Simulation summary

According to PBEsol on HSE06 geometries, the C–P complex (C_O–P_Si) in alpha-quartz silica (P3221) (charge 0, spin 1/2, about C1 symmetry, nucleus: O with 2 Si at 1.60 to 1.62 Å, 2.77 Å from the atom with the most spin) has an isotropic ¹⁷O hyperfine coupling a of -2.71 MHz, an axial ¹⁷O hyperfine coupling b (A∥ = a + 2b) of -1.11 MHz, a quadrupole coupling eQVzz/h of ¹⁷O of -5.00 MHz and a net spin on the atom (in its Voronoi cell) of 0.006 electrons.